compound & symmetry & system & method & remark & result \\
\hline
monoclinic O$_2$Zr & - & Mg$_\text{Zr}$-Si$_\text{Zr}$ associate, charge -1, spin 1/2, about C1 symmetry, nucleus: Zr with 7 O at 2.04 to 2.30 Å, 2.15 Å from the atom with the most spin & r2SCAN on HSE06 geometries & this charge is never the stable one & ⁹¹Zr quadrupole coupling constant C$_Q$ -16.4 MHz; Voronoi spin population of the atom -0.011 electrons \\
HfO$_4$Zr & Pc, No. 7 & Si$_\text{Hf}$-H$_\text{i}$ associate, polar orthorhombic phase, Hf and Zr in alternate (001) planes, charge 0, spin 1/2, about C1 symmetry, nucleus: Zr with 7 O at 2.09 to 2.31 Å, 3.3 Å from the atom with the most spin & r2SCAN on HSE06 geometries & this charge is never the stable one & ⁹¹Zr quadrupole coupling constant C$_Q$ 18.6 MHz; Voronoi spin population of the atom 0.005 electrons \\
zircon-type O$_4$SiZr & - & N$_\text{O}$-N$_\text{O}$ associate, charge +1, spin 1/2, about C1 symmetry, nucleus: Zr with 7 O at 2.10 to 2.29 Å and 1 N at 2.43 Å, 3.3 Å from the atom with the most spin & HSE06 & a lower, rearranged state exists & ⁹¹Zr quadrupole coupling constant C$_Q$ -30.1 MHz; asymmetry parameter of the electric-field-gradient (EFG) tensor 0.75; Voronoi spin population of the atom 0.031 electrons; s-orbital spin population in the atom's PAW sphere 0.005 electrons; p contribution to the site's PAW-sphere spin magnetisation 0.003 electrons; d-projected spin magnetization within the atom's PAW sphere 0.016 electrons \\
HfO2 & Pca21 & Si on Hf's site next to Zr on Hf's site, charge -1, spin 1/2, about C1 symmetry, nucleus: Zr with 7 O at 2.06 to 2.26 Å, part of the defect, 3.26 Å from the atom with the most spin & HSE06 & the electron may be partly the host's own & ⁹¹Zr quadrupole coupling constant C$_Q$ 26.5 MHz; asymmetry parameter of the electric-field-gradient (EFG) tensor 0.50; Voronoi spin population of the atom 0.006 electrons; d-projected spin magnetization within the atom's PAW sphere 0.005 electrons \\